amorphous SiO2 with 2.1 OSiMe3 and 2.1 OH per nm², C atom (in C5H10O2; bonded to 3 H and C; one of 3 alike) of reacted tBuCOOH (turned into C6H13O2 (with CH3 from the slab, on Si)), coverage 0.69 per nm² by r2SCAN+rVV10 (remark: one small patch, and a learned potential made the glass; the surface is metastable, as it has a lower form; other products may be lower) → bond length d(C-H) 1.09 Å, length of the C–C bond 1.53 Å, z coordinate relative to the highest non-hydrogen atom of the slab without adsorbate 1.9 Å